At the PBE+D3(BJ) level, cubic RbGeBr3 (space group Pm-3m) shows a calculated smallest direct gap of 0.423 eV.